{"compound": "Ge2Sn3ZnO6", "space_group": "P4mm", "method": "r2SCAN+rVV10", "CBM effective mass [m_0]": 0.39}
{"compound": "C18H8N4O2", "space_group": "C2/m", "system": "at 2 GPa", "method": "r2SCAN+D3(BJ)", "remark": "doubtful", "CBM effective mass [m_0]": 1.30}
{"compound": "C18H10S4", "space_group": "P-1", "method": "rVV10", "remark": "doubtful: the cell isn't fully relaxed", "CBM effective mass [m_0]": 0.70}
{"compound": "SnSSe", "space_group": "Ima2", "method": "optB88-vdW", "CBM effective mass [m_0]": 0.58}